Simulation summary

HSE gives Hg_Hf in baddeleyite-type HfO2 (overall spin moment 1 μB when the defect charge is -3, 0 μB when it is -4, metastable arrangement when it is -4) (remark: one charge is never the lowest (negative U); one vibration describes it poorly; the host also self-traps holes; such values missed their lab check) an emission width at 0 K (hole capture at charge -4) of 0.44 eV.